First-principles data

Calculations on an O atom (bonded to 1 In and 2 Ga; 3.77 Å from the defect) at an O vacancy (charge +2; the missing O was bonded to 3 In and 1 Ga; nearest metals In at 2.1 Å, Ga at 2.3 Å, In at 2.5 Å, In at 3.0 Å and Ga at 3.3 Å) in amorphous-phase InGaZnO4 with HSE06 on r2SCAN geometries (remark: such values missed their lab check; a learned potential made the glass; includes a lasting rearrangement of the glass) yield an electric quadrupole coupling constant C_Q of the O-17 nucleus of 5.54 MHz.